Computed values

Zr3Pd4As4 [I-42m], on the lattice of Zr3Pd4Sb4
functional: HSE06
computed band gap: 0.8 eV

Sn3Ge5 [I-42m]
functional: LDA
computed band gap: 0.0 eV

Ru3Mo3N4 [P4mm], on the lattice of Nb3Mo3N4
functional: PBEsol
computed band gap: 0.0 eV

HfNb2C2 [Immm]
functional: HSE06
computed band gap: 0.0 eV

chalcopyrite CuBSe2 [I-42d]
functional: rVV10
computed band gap: 1.4 eV

InSbSe3 [Cmc21], +3% uniaxial strain along [100]
functional: HSE06+D3(BJ)
computed band gap: 0.5 eV
experiment: unstrained InSbSe3 (α, orthorhombic): band gap = 1.1 eV

Mg2GaPN4 [Pmn21], +1.6% biaxial strain in the (001) plane
functional: r²SCAN
computed band gap: 2.9 eV

MgCu2SnSe3Te [Cm]
functional: sX-LDA
computed band gap: 1.0 eV

Sc3TiCu4 [P4/mmm]
functional: WC
computed band gap: 0.0 eV

zinc(II) sulfide [P3m1], +0.8% biaxial strain in the (0001) plane
functional: evGW@r2SCAN
computed band gap: 3.9 eV
experiment: unstrained ZnS (β (cubic)): band gap = 3.6 eV (direct)

L12 TiPd3 [Pm-3m], -1.5% biaxial strain in the (111) plane
functional: AM05
computed band gap: 0.0 eV

ZrNi3B [Pm-3m]
functional: HSE06
computed band gap: 0.0 eV

Cd3Se2Te [P3m1], +3% biaxial strain in the (0001) plane
functional: HSE06
computed band gap: 1.0 eV

Mg2RhIn3 [R-3m]
functional: r2SCAN+SOC
computed band gap: 0.0 eV

Ag2LuBiTe4 [P2/m]
functional: CAM-B3LYP+SOC
computed band gap: 2.1 eV

NbAl2 [Pmmn]
functional: r²SCAN
computed band gap: 0.0 eV